underdense amorphous InGaZnO<sub>4</sub> of density 4.75 g/cm³, O atom (bonded to 2 In and 2 Zn; 3.77 Å from the defect) at an O vacancy holding one H (charge +1; as H on metal; the missing O was bonded to 2 In, 1 Ga and 1 Zn; nearest metals Zn at 2.1 Å, Ga at 2.2 Å, In at 2.6 Å, In at 2.7 Å and Ga at 3.3 Å) by r²SCAN (remark: such values missed their lab check; a learned potential made the glass) → quadrupole coupling C_Q of ¹⁷O 2.83 MHz, field-gradient asymmetry η 0.39
Co in P6<sub>3</sub>/mmc, H atoms randomly occupying interstitial sites, 6.2 for every 100 sites of the host lattice, starting from ferromagnetic order by PBEsol → shortest distance from H to the nearest H 2.47 Å, shortest distance from H to the nearest Co 1.75 Å, shortest distance from Co to the nearest Co 2.38 Å